Task: estimate the DFT (PBEsol) result for orthorhombic Be2C3 (space group No. 58).
Answer: average volume per atom 8.1 Å^3/atom

Q: What does DFT (PBEsol) give for cubic Pt6AuBi (space group No. 225)?
A: The average volume per atom is 16.3 Å^3/atom.

Task: estimate the DFT (PBEsol) result for monoclinic Pt2Cu2AsPS4 (space group No. 8).
Answer: average volume per atom 16.7 Å^3/atom

Task: estimate the DFT (PBEsol) result for trigonal AlGa7N8 (space group No. 156).
Answer: average volume per atom 11.3 Å^3/atom